Computed values

Calculations on Zr2SiGeO8 (I-4) with r²SCAN yield an energy relative to the composition-weighted average of ZrGeO4 and ZrSiO4 in their I41/a forms of 5.735 meV per atom.